| Formula | Case | Functional | Remark | Relative weight of the specified vibration in the band [%] |
|---|---|---|---|---|
| hydroxylated α-cristobalite SiO2(101) (single silanols, 4.9 OH/nm²) | band of the Hf-Cl stretch of Cl bonded to Hf (one mode per cell) at the reacting site after the step Zn-O-H* + HfCl4 → Zn-O-HfCl3* + HCl (earlier: ZnMe2 binds at O-H and loses Me as CH4, then H2O replaces the grafted group's Me with OH, releasing CH4), cell area 1.6 nm² | r²SCAN+rVV10 | the product may have lower forms; less sure, as it couples to atoms that were held | 67 |